r2SCAN run on Ni2Rh3Pt3 (Im-3m) finished: formation enthalpy = -0.05 eV per atom
r2SCAN run on Zr28Ti8In9Pb4C20Bi7Te (Cm) finished: formation enthalpy = -0.75 eV per atom
r2SCAN+U run on Lu2Ge2O7 (C2/m) finished: formation enthalpy = -2.90 eV per atom
r2SCAN run on Zr8GeSi7 (Cm) finished: formation enthalpy = -0.96 eV per atom
r2SCAN run on CoZr3CsP2S2 (P2_1/m) finished: formation enthalpy = -1.42 eV per atom
r2SCAN run on BeFe4WTiSi (I4_1md) finished: formation enthalpy = -0.17 eV per atom
r2SCAN run on Fe2SiB2 (P4/mbm) finished: formation enthalpy = -0.11 eV per atom
HSE06 run on strontium zinc oxide (Pnma) finished: formation enthalpy = -2.15 eV per atom
r2SCAN run on Al2BeSi34C36 (Cm) finished: formation enthalpy = -0.26 eV per atom
r2SCANh run on Mg16Sb8N23Cl (P1) finished: formation enthalpy = -0.52 eV per atom
r2SCAN run on CuBS2 (P4_12_12) finished: formation enthalpy = -0.34 eV per atom
r2SCAN+U run on Ca27Mn4SnO32 (Cmmm) finished: formation enthalpy = -3.03 eV per atom
r2SCAN run on GeSi2 (Imma) finished: formation enthalpy = 0.01 eV per atom
HSE06 run on Ca4Ga6O14 (Fmm2) finished: formation enthalpy = -2.27 eV per atom
r2SCAN run on ZnRh2MnSb (I4/mmm) finished: formation enthalpy = -0.47 eV per atom
r2SCAN+rVV10 run on Sc7Lu2Cs3Te12 (C2/m) finished: formation enthalpy = -1.44 eV per atom